Calculated properties

an extra F atom in amorphous TiSi, mean over cells, at the most stable site by DFT-r2SCAN (remark: a most stable site has a host atom moved to another place, and a lower one may have been missed; a learned potential made the glass) => distance from F to the nearest host atom 2.03 Å, coordination number of F 4